Computed values

crystal; symmetry; functional; plasma frequency [eV]; rms Fermi velocity [×10⁵ m/s]; resistivity times mean free path [×10⁻¹⁶ Ω m²]; lowest plasma frequency [eV]; highest plasma frequency [eV]; resistivity times mean free path along best axis [×10⁻¹⁶ Ω m²]
orthorhombic Ba₃PtAu; Cmmm; DFT (r2SCAN); 1.85; 2.51; 41.0; 1.71; 2.03; 36.2
Ba4MgIn3; P4/mmm; DFT (r2SCAN); 2.72; 4.22; 32.6; 2.65; 2.85; 32.0
orthorhombic ScVFe; Imma; DFT (r2SCAN); 2.81; 3.11; 21.2; 2.59; 2.93; 18.9
orthorhombic Nb₅NiRu₆; Immm; DFT (r2SCAN); 2.60; 2.43; 19.7; 2.28; 2.82; 14.3
BaCa2LaAu4; R-3m; DFT (r2SCAN); 3.82; 5.28; 18.8; 2.77; 4.25; 15.4
tetragonal Y₂NiGa₈; P4/mmm; DFT (r2SCAN); 5.32; 7.51; 13.9; 3.83; 5.93; 11.5
trigonal Ba₃Fe₂RuO₉; P3̄m1; r²SCAN+U; 0.96; 1.01; 56.9; 0.84; 1.01; 52.4
orthorhombic CrGe₂; Pnma; DFT (r2SCAN); 3.39; 4.63; 20.3; 1.71; 5.20; 8.87